DFT results

Compound, Space group, Method, ΔHf [eV per atom]
Li2MnTiO4, I-4m2, r2SCAN+U, -2.59